Formula	Space group	System	Functional	Remark	Result
beta-gallia	-	point defect Mo_Ga, Ga site type: 4 × O at mean 1.84 Å, spin polarization 0 μB at q = +3 and 1 μB at q = +2, metastable minimum used for q = +2	DD-r2SCAN	-	(3+/2+) CTL above the VBM 2.25 eV; (3+/2+) CTL below the CBM 3.29 eV
diamond cubic Si	Fd-3m	B on Si's site next to Te on Si's site, charge 0, spin 1/2, about Cs symmetry, nucleus: Si with 4 Si at 2.36 Å, 5.8 Å from the atom with the most spin, mean of 2 alike	HSE06 hybrid DFT	the cell is far too small for this state; sensitive to the k-mesh; the isotropic part lacks core polarization	²⁹Si HFC A_xx (principal value of smallest magnitude) -20.7 MHz; ²⁹Si principal hyperfine coupling constant (intermediate in magnitude) -20.8 MHz; ²⁹Si principal hyperfine coupling constant of largest magnitude -21.5 MHz
tantalum monocarbide	Fm-3m, no. 225	freestanding nanowire (growth direction [110], diameter 0.42 nm), Ta2C2 per period, 4 atoms in total	RPBE on rescaled r2SCAN geometries	not checked against measurements	excess energy with respect to bulk at 0 K 1.977 eV per atom; effective surface energy γ_eff at 0 K (excess energy per nominal area) 2.97 J/m^2
the reaction CHCHCHCHCO* → CCHCHCHCO* + H* on Pt(111)	-	-	RPBE//rev-vdW-DF2	not checked against measurements	reaction energy for separately adsorbed reactants and products 0.02 eV
Ca-substituted polar orthorhombic ZrO2 with Ca on 6.25% of cation sites and 3.12% of the O sites vacant to compensate it	-	(111) film, 0% epitaxial strain, one Zr30Ca2O62 SQS supercell	r2SCAN+rVV10	not checked against measurements; the polar phase is strongly distorted	calculated energy gap (counting any defect levels) 4.21 eV
Al4Sb3As	P-43m, no. 215	point defect Ni_Al, ordered alloy	r2SCAN+rVV10 with HSE06 band edges	this method missed its lab check on levels	zero-phonon transition energy for electron capture by the q = 0 defect 1.06 eV; E_rel (e⁻ capture at q = 0) 0.10 eV; photoluminescence linewidth at 300 K for recombination of a conduction-band electron with the defect in charge state 0 0.17 eV
Ba-substituted polar orthorhombic Hf0.5Zr0.5O2 with Ba on 3.12% of cation sites and 1.56% of the O sites vacant to compensate it	-	biaxially strained (-3%) (001) film, single Zr16Hf15BaO63 SQS, coherent polarization reversal through the tetragonal structure	HSE06 on r2SCAN+rVV10 geometries	not checked against measurements; the reversed state isn't stable	barrier to the t-phase 56.3 meV per formula unit
oxygen vacancy with incorporated sulfur near the interface between amorphous Al2O3 and the amorphous InGaZn4O7 beneath it	-	in the amorphous Al2O3, 0.2 Å away from interface 1	HSE06 hybrid DFT	one site in one model; the passivant doesn't stay bonded at the defect; includes a wider rearrangement of the stack; this method missed its lab check	E(+6/0) − E_V, with E_V of amorphous InGaZn4O7 1.43 eV
Ag(001)/P4mm-KNbO3(001)/Ag(001) junction in short circuit	-	17 cation planes thick, ending in NbO2, fcc Ag strained to fit the film, started as one domain, polarity named as it started, planes counted from the interface that the polarization points away from	r2SCAN+rVV10	not checked against measurements; the film split into two opposed domains, so its polarization and field are only means	out-of-plane polar displacement of cations relative to anions in cation layer 13 -0.12 Å; out-of-plane polar displacement of cations relative to anions in cation layer 14 -0.10 Å; out-of-plane polar displacement of cations relative to anions in cation layer 15 -0.19 Å; out-of-plane polar displacement of cations relative to anions in cation layer 16 -0.14 Å; out-of-plane polar displacement of cations relative to anions in cation layer 17 -0.23 Å
α-cristobalite SiO2(101) with a single-silanol density of 4.9 nm⁻²	-	band of the C-H stretch of CH3 bonded to N (mixed with the symmetric C-H stretch of CH3 bonded to N; the lower in wavenumber of 2 such; one mode per cell) at the reacting site after the step Hf-O-H* + Zr(NMe2)4 → Hf-O-Zr(NMe2)3* + HNMe2 (earlier: HfCl4 binds at O-H and loses Cl as HCl, then H2O replaces the grafted group's Cl with OH, releasing HCl (three times)), slab model with a cell area of 1.6 nm²	r2SCAN+rVV10	not checked against measurements; the product may have lower forms	absolute IR intensity A per cell (E-field perpendicular to the surface) 25 km/mol
molybdenum	Im-3m, no. 229	(100) cleavage through a layer of interstitial He, He coverage 2.52 atoms nm⁻² or 1 per 4 primitive 1×1 cells, no net cell charge, cleavage through a 1.58 Å interlayer gap	RPBE on rescaled r2SCAN geometries	not checked against measurements; may be of another magnetic state	change in work of separation per He solute atom vs. the undoped crystal, without surface relaxation -4.53 eV; ideal cleavage strength (rigid separation, estimated at the opening where the r2SCAN stress peaks) 26.5 GPa; relative shift of the maximum traction from the pure-crystal value, estimated at the opening of maximum traction in r2SCAN -28.6 %
reaction Rh(acac)(cod)* → Rh(cyclo[CH2CH2CHCHCH2CHCHCH])(acac)* + H* on Rh(211)	-	acac: acetylacetonate, cod: 1,5-cyclooctadiene	rev-vdW-DF2	-	Bader charge on the adsorbate in the transition state (net) -0.45 e; ZPE difference between transition state and initial state -0.14 eV
amorphous Al2O3 on β-Ga2O3(-201)	-	O atom (bonded to 3 Ga at 1.89 to 1.93 Å; 2.5 Å from the defect's centre; 6.1 Å into the β-Ga2O3 from the other interface) at an O vacancy (charge +2; 6.0 Å into the β-Ga2O3 from the interface) in a stack	r2SCAN ΔSCF on HSE06 geometries	atoms' shifts narrowly missed their lab check; one small model of the interface; the glass has partly ordered	O 1s chemical shift relative to the same atom in the absence of the defect 0.94 eV
surface obtained by adding 1.6 HBr units per nm² to clean Ge(100) with p(2×2) dimer buckling	-	recoil ejection of Br from the surface, bromine at the very top of the slab, attached through 1 Br–Ge bond, recoiling perpendicularly outward, 0 K, 1.28 nm² cell	r2SCAN molecular dynamics	this method missed its lab check on differences between elements' cohesive energies	recoil energy at the ejection threshold 3.78 eV; ratio of threshold recoil energy to frozen-atom removal energy 1.15
monoclinic zirconium oxide	P2_1/c, no. 14	Nb_Zr–Y_Zr pair, charge state 0	r2SCAN meta-GGA	such values missed their lab check, which had only other elements	initial-state Zr 3d core-level shift ΔE_B with respect to the perfect crystal for the atom at 2.8 Å from the defect centre 0.06 eV
SrZrO3 perovskite with 1 Mg on Zr sites and 1 oxygen vacancy per 8 f.u.	-	lowest-energy config. found, stress = 0, SG P1, pseudocubic a ≤ b ≤ c	r2SCAN+rVV10	not checked against measurements; includes local shifts around the defects	average a-axis polar displacement of zirconium atoms 0.038 Å; mean polar displacement Δ_Zr along b 0.014 Å; mean Zr polar displacement along the c axis 0.006 Å; ionic contribution to the polarization based on formal charges 4.5 μC cm⁻²
amorphous In2O3 (a-In2O3)	-	In atom (neighbours O at 2.16, 2.20, 2.20, 2.20 and 2.21 Å; H at 1.90 Å; nearest metal In at 3.10 Å; 1.9 Å from the defect) at an O vacancy holding one H (charge +1; as H on metal; the missing O was bonded to 4 In; nearest metals In at 2.0 Å, In at 2.1 Å, In at 2.2 Å, In at 2.9 Å and In at 3.5 Å)	r2SCAN ΔSCF	not checked against measurements; a learned potential made the glass; without the cell's charged background, about 0.2 eV higher per unit of positive charge	In 3d core-level shift (CLS) from the mean In binding energy in the pristine film 0.13 eV
zinc blende ZnSe	F-43m, no. 216	Al_Zn–H_i pair, defect charge 0, point group C3v	HSE06 at r2SCAN's lattice	-	d(Al–H) at the defect (64-atom host supercell, 1 k-point) 1.624 Å
Ge4SeS3	P-1	Sn on Se's site, an ordered alloy	r2SCAN+rVV10	this charge state isn't settled	Q_Bader(Sn), q = +4 0.79 e; Q_Bader(Sn), q = +1 0.38 e; Q_Bader(Sn), q = 0 0.28 e; Q_Bader(Sn), q = -2 0.02 e
sublimation Na4(C8H6F6NO)4(s) → Na4(C8H6F6NO)4(g) (C8H6F6NO has SMILES C=CCN=C(C=C([O-])C(F)(F)F)C(F)(F)F)	-	crystalline molecular solid, P21/c, 4 formula units per primitive unit cell, crystallographic disorder removed in the model	r2SCAN+rVV10//rev-vdW-DF2	the same calculation in rev-vdW-DF2 missed its lab check on differences between like compounds	electronic sublimation energy (no vibrational corrections) 209.5 kJ/mol; sublimation enthalpy at 298 K, estimated as the static lattice energy magnitude minus 2RT 204.6 kJ/mol
short-circuited Mo(110)/wurtzite Al0.67Sc0.33N(0001)/Mo(110) capacitor	-	8 cation planes thick, ordered alloy with zigzag chains of the rarer cation, bcc Mo strained to fit the film, single domain, with 1/3 F added for each outermost cation at its top interface, polarized away from the top interface	PBEsol with a finer k-mesh on r2SCAN+rVV10 geometries	the same calculation in HSE06 missed its lab check; an interface reacted	Φ_n (P pointing away from the interface) 0.84 eV; n-type SBH (polarization into the interface) 1.12 eV; hole SBH at the interface on the tail side of the polarization vector 1.92 eV; E_F − E_V at the interface that the polarisation points towards 1.65 eV
wurtzite AlN	P63mc	Ta on Al's site, charge -1, spin 3/2, about Cs symmetry, nucleus: Ta with 5 N at 2.08 to 2.79 Å, part of the defect and with the most spin	HSE06 hybrid DFT	transition-metal guests' couplings missed their lab check; sensitive to the k-mesh; much of the isotropic part may be the PAW potential's error; the PAW potential made test molecules' isotropic parts too large; rough, as it's sensitive to the k-mesh; the orbital term is left out, and may be large; the isotropic part lacks core polarization; in a test radical the isotropic part was over 25% off the all-electron value	isotropic hyperfine interaction parameter for tantalum-181 -75.2 MHz
8-formula-unit SrTiO3 perovskite supercell with 4 Ba substituted for Sr and 4 Hf for Ti	-	one SQS, stress-free, space group Cc	HSE06 on r2SCAN+rVV10 geometries	not checked against measurements	calculated energy gap 4.23 eV
Al-site Zn near the a-Al2O3/a-In3GaZn2O8 interface	-	d = 0.3 Å from interface 1 into a-Al2O3, local coordination 4 × O	TASK	one site in one model; one charge is only metastable; involves a charge at which the stack's own anions bond to each other; the same calculation in HSE06 missed its lab check	E(+1/0) − E_V, with E_V of amorphous In3GaZn2O8 -1.01 eV